DFT results

Formula; System; Method; Remark; Quadrupole coupling C_Q of ²H [MHz]; Field-gradient asymmetry η
amorphous In-Ga-Zn oxide (In:Ga:Zn = 1:4:1); "H atom (of a hydroxyl; nearest O at 0.981 and 1.97 Å; its O has Ga at 1.93 Å (which has 4 O), Zn at 1.95 Å (4 O)) at an O vacancy holding two H (charge +2; as one H on metal and a hydroxyl; the missing O was bonded to 2 Ga and 1 Zn; nearest metals Ga at 1.9 Å, Ga at 2.2 Å, Zn at 2.6 Å, Ga at 3.0 Å and Ga at 3.6 Å)"; HSE06 on r2SCAN geometries; "such values missed their lab check, which had only other elements; a learned potential made the glass"; 0.249; 0.06
amorphous indium gallium oxide with an atomic In:Ga ratio of 1:5; "H atom (of a hydroxyl; nearest O at 0.987 and 1.71 Å; its O has Ga at 1.84 Å (which has 4 O), In at 2.15 Å (6 O)) at interstitial H (charge +1; as a hydroxyl; nearest metals Ga at 2.2 Å, Ga at 2.5 Å, In at 2.6 Å, Ga at 2.8 Å and Ga at 3.0 Å)"; HSE06 on r2SCAN geometries; "such values missed their lab check, which had only other elements; a learned potential made the glass"; 0.224; 0.14
a-InGaZnO4 model prepared by cooling at 270 K/ps; "H atom (neighbours Ga at 1.53 Å (which has 3 O); nearest O at 2.58 and 2.63 Å) at an O vacancy with one H 4.6 Å away (charge +1; as H on metal; the missing O was bonded to 1 In and 3 Zn; the metals nearest to the vacant site are Zn at 1.9 Å, Zn at 2.3 Å, In at 2.6 Å, Zn at 2.9 Å and Ga at 3.2 Å)"; LAK on r2SCAN geometries; "such values missed their lab check, which had only other elements; a learned potential made the glass; includes a lasting rearrangement of the glass"; 0.094; 0.02
a-In–Ga–Zn–O with cation ratio In:Ga:Zn = 3:2:1; "H atom (of a hydroxyl; nearest O at 0.965 and 2.20 Å; its O has Zn at 2.01 Å (which has 5 O), Zn at 2.09 Å (6 O), Zn at 2.40 Å (6 O)) at interstitial H (charge -1; as a hydroxyl; nearest metals Zn at 2.4 Å, Zn at 2.6 Å, Ga at 2.7 Å, In at 2.7 Å and In at 3.0 Å)"; r2SCAN; "such values missed their lab check, which had only other elements; a learned potential made the glass; metals trap two of the electrons, and in HSE06 such forms are almost never as stable as charge +1; includes a lasting rearrangement of the glass"; 0.297; 0.04
amorphous In-Ga oxide (In:Ga = 1:2); "H atom (of a hydroxyl; nearest O at 0.971 and 2.54 Å; its O has Ga at 1.93 Å (which has 5 O), In at 2.41 Å (7 O)) at interstitial H (charge +1; as a hydroxyl; nearest metals Ga at 2.3 Å, In at 2.7 Å, Ga at 3.1 Å, In at 3.3 Å and Ga at 3.3 Å)"; HSE06 on r2SCAN geometries; "such values missed their lab check, which had only other elements; a learned potential made the glass"; 0.290; 0.07
amorphous indium zinc oxide with an atomic In:Zn ratio of 1:2; "H atom (neighbours Zn at 1.63 Å (which has 3 O), Zn at 1.65 Å (3 O); nearest O at 2.82 and 2.85 Å) at an O vacancy holding one H (charge +1; as H on metal; the missing O was bonded to 3 Zn; nearest metals Zn at 1.7 Å, Zn at 1.8 Å, Zn at 2.7 Å, Zn at 2.9 Å and Zn at 3.2 Å)"; r2SCAN; "such values missed their lab check, which had only other elements; a learned potential made the glass"; 0.057; 0.78
In2O3 in the amorphous phase; "H atom (neighbours In at 1.90 Å (which has 5 O), In at 1.92 Å (5 O), In at 2.37 Å (5 O); nearest O at 2.60 and 2.72 Å) at an O vacancy holding one H (charge +1; as H on metal; the missing O was bonded to 4 In; nearest metals In at 2.0 Å, In at 2.1 Å, In at 2.2 Å, In at 2.9 Å and In at 3.5 Å)"; r2SCAN; "such values missed their lab check, which had only other elements; a learned potential made the glass"; 0.059; 0.37
a-In–Ga–Zn–O with cation ratio In:Ga:Zn = 4:1:1; "H atom (of a hydroxyl; nearest O at 0.999 and 1.79 Å; its O has In at 2.25 Å (which has 6 O), In at 2.36 Å (6 O), In at 2.37 Å (4 O)) at interstitial H (charge -1; as a hydroxyl; nearest metals In at 2.6 Å, In at 2.6 Å, In at 2.7 Å, Ga at 3.1 Å and In at 3.1 Å)"; LAK on r2SCAN geometries; "such values missed their lab check, which had only other elements; a learned potential made the glass; metals trap two of the electrons, and in HSE06 such forms are almost never as stable as charge +1; includes a lasting rearrangement of the glass"; 0.197; 0.06
amorphous indium gallium oxide with an atomic In:Ga ratio of 3:1; "H atom (neighbours In at 1.84 Å (which has 5 O), In at 2.06 Å (5 O); nearest O at 2.44 and 2.75 Å) at interstitial H (charge -1; as H on metal; nearest metals In at 1.8 Å, In at 2.1 Å, In at 2.8 Å, In at 2.9 Å and In at 3.5 Å)"; HSE06 on r2SCAN geometries; "such values missed their lab check, which had only other elements; a learned potential made the glass; usually not the lowest form at this charge"; 0.055; 0.20
amorphous indium zinc oxide with an atomic In:Zn ratio of 5:1; "H atom (neighbours In at 1.78 Å (which has 5 O), In at 2.27 Å (5 O); nearest O at 2.46 and 2.52 Å) at interstitial H (charge -1; as H on metal; nearest metals In at 1.8 Å, In at 2.3 Å, In at 2.5 Å, In at 3.1 Å and In at 3.1 Å)"; HSE06 on r2SCAN geometries; "such values missed their lab check, which had only other elements; a learned potential made the glass; usually not the lowest form at this charge; includes a lasting rearrangement of the glass"; 0.053; 0.32
amorphous Ga-Zn oxide (Ga:Zn = 5:1); "H atom (neighbours Ga at 1.55 Å (which has 3 O), Zn at 2.02 Å (4 O); nearest O at 2.69 and 2.70 Å) at interstitial H (charge -1; as H on metal; nearest metals Ga at 1.5 Å, Zn at 2.0 Å, Ga at 3.0 Å, Ga at 3.3 Å and Ga at 3.3 Å)"; r2SCAN; "such values missed their lab check, which had only other elements; a learned potential made the glass; usually not the lowest form at this charge; includes a lasting rearrangement of the glass"; 0.078; 0.16
amorphous indium zinc oxide with an atomic In:Zn ratio of 1:1; "H atom (neighbours Zn at 1.59 Å (which has 3 O), Zn at 1.78 Å (3 O); nearest O at 2.58 and 2.63 Å) at an O vacancy with one H 2.2 Å away (charge -1; as H on metal; the missing O was bonded to 2 In and 1 Zn; the metals nearest to the vacant site are In at 1.6 Å, In at 1.8 Å, Zn at 2.3 Å, In at 3.2 Å and In at 3.3 Å)"; r2SCAN; "such values missed their lab check, which had only other elements; a learned potential made the glass; the structure isn't a minimum in HSE06; it may ionize in a larger cell; metals trap two of the electrons, and in HSE06 such forms are almost never as stable as charge +1"; 0.053; 0.59
a-In–Ga–Zn–O with cation ratio In:Ga:Zn = 1:3:2; "H atom (neighbours Zn at 1.61 Å (which has 3 O), Ga at 1.79 Å (4 O); nearest O at 2.38 and 2.39 Å) at an O vacancy holding two H (charge 0; as two H on metals; the missing O was bonded to 1 Ga and 3 Zn; nearest metals Zn at 1.7 Å, Zn at 2.0 Å, Ga at 2.3 Å, Zn at 2.9 Å and Ga at 3.2 Å)"; LAK on r2SCAN geometries; "such values missed their lab check, which had only other elements; a learned potential made the glass"; 0.058; 0.48
amorphous gallium zinc oxide with an atomic Ga:Zn ratio of 1:5; "H atom (neighbours Ga at 1.61 Å (which has 3 O), Zn at 1.76 Å (3 O); nearest O at 2.78 and 2.82 Å) at an O vacancy holding one H (charge +1; as H on metal; the missing O was bonded to 1 Ga and 3 Zn; nearest metals Ga at 1.8 Å, Zn at 2.1 Å, Zn at 2.6 Å, Zn at 2.8 Å and Ga at 3.2 Å)"; HSE06 on r2SCAN geometries; "such values missed their lab check, which had only other elements; a learned potential made the glass"; 0.077; 0.26
amorphous gallium zinc oxide with an atomic Ga:Zn ratio of 1:2; "H atom (neighbours Zn at 1.56 Å (which has 3 O); nearest O at 2.56 and 2.58 Å) at an O vacancy holding one H (charge -1; as H on metal; the missing O was bonded to 1 Ga and 2 Zn; nearest metals Zn at 1.5 Å, Ga at 1.6 Å, Zn at 1.9 Å, Ga at 3.2 Å and Zn at 3.2 Å)"; LAK on r2SCAN geometries; "such values missed their lab check, which had only other elements; a learned potential made the glass; metals trap two of the electrons, and in HSE06 such forms are almost never as stable as charge +1"; 0.070; 0.10
a-In–Ga–Zn–O with cation ratio In:Ga:Zn = 1:3:6; "H atom (neighbours Zn at 1.58 Å (which has 2 O), Zn at 1.75 Å (3 O); nearest O at 2.57 and 2.84 Å) at an O vacancy holding one H (charge +1; as H on metal; the missing O was bonded to 1 Ga and 3 Zn; nearest metals Zn at 1.7 Å, Zn at 2.1 Å, Ga at 2.7 Å, Zn at 2.7 Å and Ga at 3.5 Å)"; HSE06 on r2SCAN geometries; "such values missed their lab check, which had only other elements; a learned potential made the glass"; 0.077; 0.29
a-In–Ga–Zn–O with cation ratio In:Ga:Zn = 1:1:4; "H atom (neighbours Zn at 1.57 Å (which has 3 O), In at 2.02 Å (4 O); nearest O at 2.36 and 2.54 Å) at an O vacancy with one H 3.6 Å away (charge -1; as H on metal; the missing O was bonded to 2 In and 2 Zn; the metals nearest to the vacant site are In at 1.8 Å, In at 2.1 Å, Zn at 2.3 Å, Zn at 2.4 Å and In at 3.5 Å)"; LAK on r2SCAN geometries; "such values missed their lab check, which had only other elements; a learned potential made the glass; it may ionize in a larger cell; metals trap two of the electrons, and in HSE06 such forms are almost never as stable as charge +1"; 0.080; 0.23
a-In–Ga–Zn–O with cation ratio In:Ga:Zn = 3:1:1; "H atom (of a hydroxyl; nearest O at 1.003 and 1.63 Å; its O has In at 2.20 Å (which has 5 O), In at 2.22 Å (5 O), In at 2.40 Å (6 O)) at interstitial H (charge +1; as a hydroxyl; nearest metals In at 2.6 Å, Ga at 2.7 Å, In at 2.7 Å, In at 2.8 Å and In at 2.8 Å)"; HSE06 on r2SCAN geometries; "such values missed their lab check, which had only other elements; a learned potential made the glass"; 0.184; 0.09
amorphous In-Ga-Zn oxide (In:Ga:Zn = 10:1:1); "H atom (of a hydroxyl; nearest O at 0.992 and 1.73 Å; its O has In at 2.19 Å (which has 6 O), In at 2.20 Å (4 O)) at interstitial H (charge -1; as a hydroxyl; nearest metals In at 2.7 Å, In at 2.8 Å, In at 2.8 Å, In at 3.0 Å and In at 3.0 Å)"; HSE06 on r2SCAN geometries; "such values missed their lab check, which had only other elements; a learned potential made the glass; metals trap two of the electrons, and in HSE06 such forms are almost never as stable as charge +1; includes a lasting rearrangement of the glass"; 0.214; 0.06
amorphous indium zinc oxide with an atomic In:Zn ratio of 2:1; "H atom (neighbours In at 1.89 Å (which has 4 O), In at 2.08 Å (5 O); nearest O at 2.67 and 2.85 Å) at an O vacancy holding one H (charge +1; as H on metal; the missing O was bonded to 3 In and 1 Zn; nearest metals In at 2.0 Å, Zn at 2.2 Å, In at 2.2 Å, In at 2.7 Å and Zn at 3.3 Å)"; HSE06 on r2SCAN geometries; "such values missed their lab check, which had only other elements; a learned potential made the glass"; 0.042; 0.49
Ga2O3 in the amorphous phase; "H atom (of a hydroxyl; nearest O at 1.035 and 1.44 Å; its O has Ga at 1.89 Å (which has 4 O), Ga at 2.00 Å (4 O)) at an O vacancy holding two H (charge +2; as one H on metal and a hydroxyl; the missing O was bonded to 3 Ga; nearest metals Ga at 1.8 Å, Ga at 1.8 Å, Ga at 2.3 Å, Ga at 2.9 Å and Ga at 3.3 Å)"; HSE06 on r2SCAN geometries; "such values missed their lab check, which had only other elements; a learned potential made the glass"; 0.126; 0.17
a-In–Ga–Zn–O with cation ratio In:Ga:Zn = 2:1:3; "H atom (of a hydroxyl; nearest O at 1.012 and 1.62 Å; its O has Ga at 1.91 Å (which has 4 O), Zn at 2.23 Å (5 O), In at 2.30 Å (6 O)) at interstitial H (charge +1; as a hydroxyl; nearest metals Ga at 2.2 Å, Zn at 2.4 Å, Zn at 2.6 Å, Ga at 2.9 Å and In at 2.9 Å)"; LAK on r2SCAN geometries; "such values missed their lab check, which had only other elements; a learned potential made the glass"; 0.165; 0.06
amorphous In-Ga-Zn oxide (In:Ga:Zn = 5:1:6); "H atom (of a hydroxyl; nearest O at 0.970 and 2.44 Å; its O has In at 2.24 Å (which has 6 O), In at 2.25 Å (5 O), Zn at 2.27 Å (5 O)) at interstitial H (charge +1; as a hydroxyl; nearest metals In at 2.6 Å, In at 2.6 Å, Zn at 2.7 Å, Zn at 2.7 Å and In at 3.0 Å)"; r2SCAN; "such values missed their lab check, which had only other elements; a learned potential made the glass"; 0.290; 0.05
amorphous In-Ga-Zn oxide (In:Ga:Zn = 1:2:1); "H atom (of a hydroxyl; nearest O at 0.968 and 2.55 Å; its O has In at 2.26 Å (which has 6 O), Zn at 2.34 Å (5 O), Zn at 2.42 Å (5 O), In at 2.64 Å (6 O)) at interstitial H (charge -1; as a hydroxyl; nearest metals In at 2.5 Å, Zn at 2.6 Å, In at 2.7 Å, In at 2.7 Å and Zn at 2.8 Å)"; LAK on r2SCAN geometries; "such values missed their lab check, which had only other elements; a learned potential made the glass; it may ionize in a larger cell; metals trap two of the electrons, and in HSE06 such forms are almost never as stable as charge +1; includes a lasting rearrangement of the glass"; 0.295; 0.04
a-In–Ga–Zn–O with cation ratio In:Ga:Zn = 5:1:3; "H atom (neighbours In at 1.89 Å (which has 5 O), In at 1.93 Å (5 O), In at 2.31 Å (5 O); nearest O at 2.53 and 2.57 Å) at an O vacancy with one H 3.7 Å away (charge +1; as H on metal; the missing O was bonded to 3 In and 1 Zn; the metals nearest to the vacant site are Zn at 1.6 Å, In at 2.1 Å, In at 2.6 Å, Zn at 3.0 Å and In at 3.0 Å)"; HSE06 on r2SCAN geometries; "such values missed their lab check, which had only other elements; a learned potential made the glass"; 0.040; 0.50
amorphous indium zinc oxide with an atomic In:Zn ratio of 1:5; "H atom (neighbours In at 1.81 Å (which has 5 O), Zn at 1.81 Å (4 O); nearest O at 2.54 and 2.56 Å) at interstitial H (charge -1; as H on metal; nearest metals In at 1.8 Å, Zn at 1.8 Å, Zn at 2.8 Å, Zn at 2.9 Å and Zn at 3.0 Å)"; r2SCAN; "such values missed their lab check, which had only other elements; a learned potential made the glass; usually not the lowest form at this charge"; 0.067; 0.12
a-In–Ga–Zn–O with cation ratio In:Ga:Zn = 2:1:2; "H atom (of a hydroxyl; nearest O at 0.978 and 2.03 Å; its O has Zn at 1.98 Å (which has 4 O), In at 2.31 Å (5 O), In at 2.49 Å (5 O)) at interstitial H (charge -1; as a hydroxyl; nearest metals Zn at 2.4 Å, In at 2.5 Å, Zn at 2.7 Å, In at 2.9 Å and In at 3.0 Å)"; HSE06 on r2SCAN geometries; "such values missed their lab check, which had only other elements; a learned potential made the glass; it may ionize in a larger cell; metals trap two of the electrons, and in HSE06 such forms are almost never as stable as charge +1"; 0.266; 0.01
amorphous indium gallium oxide with an atomic In:Ga ratio of 2:1; "H atom (neighbours In at 1.83 Å (which has 4 O); nearest O at 2.41 and 2.62 Å; H at 1.44 Å) at two interstitial H from a split H2 (charge 0; as one H on metal and a hydroxyl; the metals nearest to either H are In at 1.8 Å, Ga at 2.6 Å, In at 2.7 Å, In at 2.7 Å and In at 2.8 Å)"; r2SCAN; "such values missed their lab check, which had only other elements; a learned potential made the glass"; 0.041; 0.33